Simulation summary

crystal  case  functional  remark  result
CH3CH2CH2 adsorbed on Ni/Si-terminated NiSi(111)  -  rev-vdW-DF2  -  shortest bond from adsorbate C to surface Si 1.91 Å; C-C bond length within the adsorbate 1.53 Å
CH<sub>3</sub>CH adsorbed on the silicon-terminated (021) face of the C49 polymorph of TiSi<sub>2</sub> (a axis shortest, b axis longest)  -  rev-vdW-DF2  -  shortest bond from adsorbate C to surface Si 1.85 Å; shortest bond from adsorbate C to surface Ti 2.24 Å; C-H bond length within the adsorbate 1.10 Å; C-C bond length within the adsorbate 1.52 Å
C<sub>2</sub>H<sub>4</sub> on clean CoSi<sub>2</sub>(111) with a Si-Co-Si trilayer termination  non-dissociative adsorption, θ = 0.91 nm⁻²  rev-vdW-DF2  distant slab atoms move, so it may depend on the cell's size  shortest bond from adsorbate C to surface Si 1.95 Å
cyclo[C(CH3)CH2CH2CH2CH2] adsorbed on Si-terminated ZrSi2(021) (axes c < a < b)  -  rev-vdW-DF2  -  shortest bond from adsorbate C to surface Si 1.95 Å; longest C-C bond length within the adsorbate 1.55 Å